First-principles data

Within DFT-PBE, AgLaMn2O6 in Imma is found to have an E_form of -1.74 eV atom⁻¹.

Within DFT (r2SCAN), Li7Ir in Fm-3m is found to have an E_form of 0.02 eV atom⁻¹.